First-principles data

Within DFT-r2SCAN, In2Pd9Ta (P4/mmm) is found to have an average partial charge on tantalum by Bader partitioning of 1.65 e, an average partial charge on palladium by Bader partitioning of -0.36 e and an average partial charge on indium by Bader partitioning of 0.81 e.
SrPd3Ga5 (Cmcm) was studied in DFT-r2SCAN, where its average partial charge on strontium by Bader partitioning equals 1.46 e, its average partial charge on palladium by Bader partitioning equals -0.95 e and its average partial charge on gallium by Bader partitioning equals 0.28 e.
GaMnGd3S7 (P6_3) was studied in DFT-r2SCAN, where its average partial charge on gadolinium by Bader partitioning equals 1.96 e, its average partial charge on manganese by Bader partitioning equals 1.21 e, its average partial charge on gallium by Bader partitioning equals 1.32 e and its average partial charge on sulfur by Bader partitioning equals -1.20 e.
Within r2SCAN+rVV10, In2ScBiS6 (P2_1/m) is found to have an average partial charge on bismuth by Bader partitioning of 1.37 e, an average partial charge on scandium by Bader partitioning of 1.87 e, an average partial charge on indium by Bader partitioning of 1.44 e and an average partial charge on sulfur by Bader partitioning of -1.02 e.
Within DFT-r2SCAN, GaMg4 (Imma) is found to have an average partial charge on magnesium by Bader partitioning of 0.72 e and an average partial charge on gallium by Bader partitioning of -2.89 e.
CdK3B5O10 (P2_1/c) was studied in DFT-r2SCAN, where its average partial charge on potassium by Bader partitioning equals 0.87 e, its average partial charge on cadmium by Bader partitioning equals 1.34 e, its average partial charge on boron by Bader partitioning equals 2.41 e and its average partial charge on oxygen by Bader partitioning equals -1.60 e.
Within DFT-r2SCAN, YPd4Ga2Al (R-3m) is found to have an average partial charge on yttrium by Bader partitioning of 1.79 e, an average partial charge on palladium by Bader partitioning of -1.11 e, an average partial charge on gallium by Bader partitioning of 0.35 e and an average partial charge on aluminum by Bader partitioning of 1.92 e.
Ca7Sr6 (R-3m) was studied in DFT-r2SCAN, where its average partial charge on strontium by Bader partitioning equals 0.72 e.
Within r2SCAN+U, Mn2K4O7 (C2/m) is found to have an average partial charge on potassium by Bader partitioning of 0.87 e, an average partial charge on manganese by Bader partitioning of 1.96 e and an average partial charge on oxygen by Bader partitioning of -1.06 e.
C5H5NOS (Pna21) was studied in r2SCAN+rVV10, where its average partial charge on carbon by Bader partitioning equals 0.34 e, its average partial charge on hydrogen by Bader partitioning equals 0.09 e, its average partial charge on oxygen by Bader partitioning equals -1.19 e, its average partial charge on nitrogen by Bader partitioning equals -1.27 e and its average partial charge on sulfur by Bader partitioning equals 0.31 e.
Within DFT-r2SCAN, CaBi2O4 (Pnma) is found to have an average partial charge on calcium by Bader partitioning of 1.59 e, an average partial charge on bismuth by Bader partitioning of 1.82 e and an average partial charge on oxygen by Bader partitioning of -1.31 e.
Within DFT-r2SCAN, Al13V (C2/m) is found to have an average partial charge on vanadium by Bader partitioning of -0.15 e and an average partial charge on aluminum by Bader partitioning of 0.01 e.
Within DFT-r2SCAN, PbBe2P2O8 (P2_1/c) is found to have an average partial charge on lead by Bader partitioning of 1.57 e, an average partial charge on beryllium by Bader partitioning of 1.77 e, an average partial charge on phosphorus by Bader partitioning of 3.90 e and an average partial charge on oxygen by Bader partitioning of -1.61 e.
C-type gallium metaphosphate (Cc) was studied in DFT-r2SCAN, where its average partial charge on gallium by Bader partitioning equals 2.18 e, its average partial charge on phosphorus by Bader partitioning equals 3.91 e and its average partial charge on oxygen by Bader partitioning equals -1.55 e.
Within DFT-r2SCAN, Ga2Au3La (C2/m) is found to have an average partial charge on lanthanum by Bader partitioning of 1.68 e, an average partial charge on gold by Bader partitioning of -0.81 e and an average partial charge on gallium by Bader partitioning of 0.38 e.
Within DFT-r2SCAN, YP5 (yttrium pentaphosphide) (P2_1/m) is found to have an average partial charge on yttrium by Bader partitioning of 1.89 e and an average partial charge on phosphorus by Bader partitioning of -0.38 e.
Within DFT-r2SCAN, Au7Ba2Sb (P-4m2) is found to have an average partial charge on barium by Bader partitioning of 1.42 e, an average partial charge on gold by Bader partitioning of -0.44 e and an average partial charge on antimony by Bader partitioning of 0.22 e.
AlInAu2Sr (P4/nmm) was studied in DFT-r2SCAN, where its average partial charge on strontium by Bader partitioning equals 1.44 e, its average partial charge on gold by Bader partitioning equals -1.69 e, its average partial charge on indium by Bader partitioning equals 0.25 e and its average partial charge on aluminum by Bader partitioning equals 1.68 e.
Within DFT-r2SCAN, GaTi6Sb (Amm2) is found to have an average partial charge on titanium by Bader partitioning of 0.57 e, an average partial charge on gallium by Bader partitioning of -1.57 e and an average partial charge on antimony by Bader partitioning of -1.85 e.
Within DFT-r2SCAN, Zn6Au5Ru (Cmmm) is found to have an average partial charge on ruthenium by Bader partitioning of -0.34 e, an average partial charge on gold by Bader partitioning of -0.58 e and an average partial charge on zinc by Bader partitioning of 0.54 e.
BaSiAs2O8 (C2/m) was studied in DFT-r2SCAN, where its average partial charge on barium by Bader partitioning equals 1.70 e, its average partial charge on silicon by Bader partitioning equals 3.36 e, its average partial charge on arsenic by Bader partitioning equals 2.87 e and its average partial charge on oxygen by Bader partitioning equals -1.35 e.
Within DFT-r2SCAN, MgNi7Sb2 (I4/mmm) is found to have an average partial charge on magnesium by Bader partitioning of 1.59 e, an average partial charge on nickel by Bader partitioning of -0.29 e and an average partial charge on antimony by Bader partitioning of 0.23 e.
Within DFT-r2SCAN, BaAlNpO6 (P312) is found to have an average partial charge on barium by Bader partitioning of 1.70 e, an average partial charge on aluminum by Bader partitioning of 2.59 e, an average partial charge on neptunium by Bader partitioning of 2.90 e and an average partial charge on oxygen by Bader partitioning of -1.20 e.
Ga3PdZr3 (C2/m) was studied in DFT-r2SCAN, where its average partial charge on zirconium by Bader partitioning equals 1.42 e, its average partial charge on palladium by Bader partitioning equals -1.19 e and its average partial charge on gallium by Bader partitioning equals -1.03 e.